NbTe5 (Cmcm, No. 63), Ta(Nb), 1 in 6; optB88-vdW (remark: doubtful: the cells may differ in a second way, such as a distortion that only some of them made, so their differences needn't come from the stated change); electronic DOS in a window of about ±0.4 eV centered on the Fermi energy: 0.437 states/eV per atom
Ti15WSn4C8P4 (P3m1, No. 156); PBEsol; electronic DOS in a window of about ±0.4 eV centered on the Fermi energy: 0.379 states/eV per atom
Sr3Pd6Bi2Sb (P-3m1, No. 164); PBEsol; electronic DOS in a window of about ±0.4 eV centered on the Fermi energy: 0.323 states/eV per atom
Hf2PdNi3Al2 (P-4m2, No. 115), Al(Hf)[0], 32-atom cell; r2SCAN+rVV10; electronic DOS in a window of about ±0.4 eV centered on the Fermi energy: 0.562 states/eV per atom